Calculated properties

Within transition-state theory on rev-vdW-DF2//r2SCAN+rVV10, the reaction Mo(cht)(CO)3 → Mo(cht)(CO)2* + CO (Mo(cht)(CO)3 = tricarbonyl(cycloheptatriene)molybdenum) at a full inhibitor layer of butylphosphonic acid (bound by BuPO3H2 + OH* → PC4H10O3* + H2O; 3.4 per nm²), less one molecule per cell, on amorphous SiO2 with 4.1 OH per nm² (1.45 nm² cell, gas at 10 Pa) (remark: not checked against measurements; a spectator ligand has slipped on or left its metal; from a constrained structure, not a true saddle; one patch of a glass that a learned potential made; the slab has a lower form; with estimated vibrations) is found to have a decadic logarithm of the rate coefficient in s⁻¹ for reaction out of the adsorbed state at 250 °C of -8.8.